Calculated properties

bare rutile TiO2(110), ordered monolayer of the thiol C10H5F17S (R-SH → RS* + H*, R = 1H,1H,2H,2H-perfluorodecyl, H* on a surface anion), 2.09 molecules per nm², 2 per cell
functional: BEEF-vdW on rev-vdW-DF2 geometries
remark: not checked against measurements; sensitive to the slab's thickness
reaction energy per molecule (from the uncoated surface and the gas, negative if favourable): -1.41 eV

clean β-Ga2O3(010), ordered monolayer of the alcohol C12H26O (R-OH → RO* + H*, R = dodecyl, H* on a surface anion), grafting density 2.91 molecules/nm², 2 per simulation cell
functional: r²SCAN+rVV10 on rev-vdW-DF2 geometries
remark: not checked against measurements; the uncoated surface has a lower, rebuilt form
reaction energy per molecule (from the uncoated surface and the gas, negative if favourable): -3.12 eV